Calculated properties

bare MgO(100), one impact of a neutral 35 eV Ar atom, incident along the normal, aimed at a point 0.1 Å from the middle of the widest gap between the top atoms, on a line that passes 1.40 Å from O at the top and 1.45 Å from Mg at the top, slab at 0 K, at the moment of the greatest force on the projectile
functional: PBEsol on r2SCAN geometries
remark: not checked against measurements; one trajectory, not a mean
potential energy (relative to the slab at rest and the projectile far away): 14.11 eV

bare (0001) β-Si₃N₄, C atom (bonded to 3 H and N; one of 8 alike) of intact adsorbed Zr(NMe2)4, coverage 0.67 per nm²
functional: r2SCAN ΔSCF on r2SCAN+rVV10 geometries
remark: not checked against measurements; the surface is metastable, as it has a lower form; partly dissociated, with a bond stretched by over 18%
core-level C 1s binding-energy shift (relative to C bonded to 3 H and N in gaseous Zr(NMe2)4, a mean over 8 such atoms): 0.38 eV
initial-state part of the C 1s shift (relative to C bonded to 3 H and N in gaseous Zr(NMe2)4, a mean over 8 such atoms): 1.38 eV
final-state (screening) part of the C 1s shift (relative to C bonded to 3 H and N in gaseous Zr(NMe2)4, a mean over 8 such atoms): -1.00 eV

wurtzite gallium nitride (space group P6₃mc), defect pair of a manganese dopant on a gallium site and a silicon dopant on a gallium site, charge +1, Cs symmetry
functional: r2SCAN
mean distance from Si to 4 N neighbours (for the defect's Si): 1.775 Å
net spin moment: 4 μB

gaseous Ti(CH2tBu)Cl3, name: trichloro(neopentyl)titanium
functional: ωB97M-V//ωB97X-D3(BJ)
Ti 3d share of the extra electron's orbital in the relaxed anion: 79 %
Cl 3p share of the extra electron's orbital in the relaxed anion: 12 %
share of the extra electron's orbital in the relaxed anion that lies outside the free atoms' occupied shells: 7 %
root-mean-square radius of the extra electron's orbital in the relaxed anion: 1.3 Å

amorphous In-Zn-O with In:Zn = 1:2, Zn atom (bonded to 4 O; 3.18 Å from the defect) at interstitial H (charge +1; as a hydroxyl; nearest metals Zn at 2.4 Å, Zn at 2.5 Å, In at 2.7 Å, In at 2.7 Å and Zn at 3.0 Å)
functional: HSE06 on r2SCAN geometries
remark: such values missed their lab check; a learned potential made the glass
quadrupole coupling C_Q of ⁶⁷Zn: -23.7 MHz

near-interface V_Ga-3H complex at Al₂SiO₅ on GaN(0001), 3.5 Å into the GaN from interface 1, the Ga face, (0001), of GaN against Al2SiO5
functional: HSE06
remark: one site in one model; its depth differs with its charge
net spin moment (charge state +4): 2 μB
largest Hirshfeld spin of one atom, on N (charge state +4): 0.77 μB

bilayer of GaSe-type Ga2SSe (Se-Ga-Ga-S from the bottom) on PtSe2 in AbC CbbC stacking, sites lettered from the bottom, anions in capitals, strained to a common lattice
functional: optB86b-vdW
remark: not checked against measurements
electrostatic potential step (vacuum above minus below): -177.2 mV

Se-substituted BAs (F-43m, As-site dopant fraction 6.25%, dopant concentration 2.3×10²¹ cm⁻³), periodic array of neutral dopants, at the undoped r2SCAN lattice, no spin-orbit coupling
functional: LAK on r2SCAN geometries
remark: the same calculation in HSE06 missed its lab check
optical effective mass (undoped host with as many electrons in rigid bands): 0.419 m_e
unscreened plasma energy (undoped host with as many electrons in rigid bands): 2.74 eV

adsorbed CHCHN on Al-terminated NiAl(100)
functional: RPBE//rev-vdW-DF2
remark: the same calculation in rev-vdW-DF2 missed its lab check
formation energy (against CH4(g), NH3(g) and H2(g)): 1.90 eV

amorphous In-Ga-Zn oxide (In:Ga:Zn = 3:1:2), In atom (with a share of the trapped electrons; neighbours O at 2.06, 2.09 and 2.15 Å; nearest metal In at 2.92 Å; 1.46 Å from the defect) at an O vacancy (charge 0; the missing O was bonded to 3 In and 1 Ga; nearest metals In at 1.5 Å, Ga at 1.8 Å, In at 2.3 Å, In at 2.4 Å and Zn at 3.0 Å)
functional: r2SCAN ΔSCF
remark: not checked against measurements; a learned potential made the glass; it may ionize in a larger cell
core-level In 3d binding-energy shift (relative to its element's mean in the defect-free film): -0.20 eV

shorted metal-ferroelectric-metal structure of Pca2_1 Hf₀.₅Zr₀.₅O₂(001) with Au(110) as top and bottom electrodes, 8 cation planes thick, ordered alloy, fcc Au strained to fit the film, abrupt single-domain model, polarization counted from cubic fluorite
functional: PBEsol on r2SCAN+rVV10 geometries
remark: not checked against measurements; the electrode is strained by up to 6.0%; an electrode reconstructed
out-of-plane electric field in the film (negative if it opposes the polarization): 0.4 MV/cm

wurtzite aluminum nitride, defect pair of a germanium dopant on an aluminum site and a titanium dopant on an aluminum site, charge -1, spin 1/2, about Cs symmetry, nucleus: N with 3 Al at 1.86 to 1.88 Å and 1 Ti at 2.06 Å, 2.06 Å from the atom with the most spin, mean of 2 alike
functional: PBEsol on HSE06 geometries
isotropic ¹⁴N hyperfine coupling a: -1.10 MHz
axial ¹⁴N hyperfine coupling b (A∥ = a + 2b): 1.16 MHz
quadrupole coupling eQVzz/h of ¹⁴N: -0.52 MHz
net spin on the atom (in its Voronoi cell): 0.028 electrons

zinc-blende indium phosphide, arsenic dopant on an indium site, charge +1, spin 1/2, about Td symmetry, nucleus: In with 4 P at 2.55 to 2.56 Å, 6.47 Å from the atom with the most spin, mean of 12 alike
functional: HSE06
net spin on the atom (in its Voronoi cell): 0.000 electrons

CrF3(01-12) at its fivefold site, reaction Cr(acac)* + F* + Hacac(g) → Cr(acac)2* + HF(g) at a top Cr atom (originally bonded to 5 F), 1.27 nm² cell
functional: r2SCAN+rVV10
remark: not checked against measurements; a state may be metastable; crowded by its periodic images
reaction energy of the ligand's uptake: -0.52 eV

V₂AlC (vanadium aluminum carbide) (space group P6₃/mmc), calcium dopant on an aluminum site
functional: RPBE on r2SCAN geometries
remark: not checked against measurements
solution energy (against bulk Ca and bulk Al): 2.98 eV

amorphous In-Ga-O with In:Ga = 1:1, In atom (bonded to 6 O; 3.79 Å from the defect) at an O vacancy with one H 3.2 Å away (charge -1; as H on metal; the missing O was bonded to 1 In and 2 Ga; the metals nearest to the vacant site are In at 1.7 Å, Ga at 1.7 Å, Ga at 2.2 Å, Ga at 2.6 Å and Ga at 3.5 Å)
functional: LAK on r2SCAN geometries
remark: such values missed their lab check, which had only other elements; a learned potential made the glass; metals trap two of the electrons, and in HSE06 such forms are almost never as stable as charge +1; includes a lasting rearrangement of the glass
quadrupole coupling C_Q of ¹¹⁵In: 96 MHz